First-principles data

α-quartz O2Si, Ir on the Si site, charge -3, spin 1, about C1 symmetry, nucleus: O with 2 Si at 1.61 Å, 3.37 Å from the atom with the most spin / HSE06 hybrid DFT (remark: the ground state is unsure) / isotropic ¹⁷O hyperfine coupling a -4.60 MHz / axial ¹⁷O hyperfine coupling b (A∥ = a + 2b) -0.78 MHz / quadrupole coupling eQVzz/h of ¹⁷O -5.76 MHz / field-gradient asymmetry η 0.17 / net spin on the atom (in its Voronoi cell) 0.021 electrons / net s spin on the atom (in its PAW sphere) 0.001 electrons
HfO2 (Pca21), interstitial O, charge -1, spin 1/2, about C1 symmetry, nucleus: O with 3 Hf at 2.03 to 2.18 Å, 2.37 Å from the atom with the most spin / HSE06 hybrid DFT (remark: this charge is never the stable one; the electron may be partly the host's own) / isotropic ¹⁷O hyperfine coupling a -3.96 MHz / axial ¹⁷O hyperfine coupling b (A∥ = a + 2b) -3.12 MHz / quadrupole coupling eQVzz/h of ¹⁷O 1.21 MHz / field-gradient asymmetry η 0.61 / net spin on the atom (in its Voronoi cell) 0.016 electrons / net s spin on the atom (in its PAW sphere) 0.001 electrons